DFT results

* α-quartz silica (P3221, #154), As_Si–B_Si center, charge +1, spin 1/2, about C1 symmetry, nucleus: Si with 4 O at 1.60 to 1.65 Å, 3.32 Å from the atom with the most spin: HSE (remark: HSE06, which gave the structure, may spread the hole too far) ∫(ρ↑ − ρ↓) dV over the atom's Voronoi cell -0.001 electrons, l = 0 projected spin population in the atom's PAW sphere -0.002 electrons, integrated p spin density inside the atomic PAW sphere -0.003 electrons, Nd↑ − Nd↓ in the atom's PAW sphere 0.001 electrons
* *SiHF2 → *SiF2 + *H on t-WSi2(112) (tetragonal phase, Si-terminated): r2SCAN+rVV10//rev-vdW-DF2 (remark: not checked against measurements) ΔE_rxn (species adsorbed separately) -0.40 eV
* carbon-doped oxide (SiCOH) with one CH3 for every three Si (amorphous Si30C10O55H30 model), reaction Si-O + H2O → Si-OH + H-O of one molecule with one Si-O bond, for one representative 1.6 Å Si–O bond, attacked Si coordinated by 4 O, leaving O by 2 Si, Si–O–Si angle 164°: r2SCAN+rVV10 (remark: not checked against measurements; the glass is a bond-switching model) pre-reaction complex (PRC) formation energy from the free gas molecule and the empty glass host -0.41 eV
* amorphous InZnO_x (In/Zn = 2/1), In atom (with a share of the trapped electrons; neighbours O at 2.12, 2.24, 2.31 and 2.32 Å; nearest metal In at 3.04 Å; 1.41 Å from the defect) at an O vacancy (charge 0; the missing O was bonded to 3 In; nearest metals In at 1.4 Å, In at 2.1 Å, In at 2.4 Å, In at 3.3 Å and In at 3.3 Å): LAK on r2SCAN geometries (remark: such values missed their lab check, which had only other elements; a learned potential made the glass) ¹¹⁵In quadrupole coupling C_Q (eQV_zz/h) -230 MHz, asymmetry parameter η of the electric field gradient tensor 0.46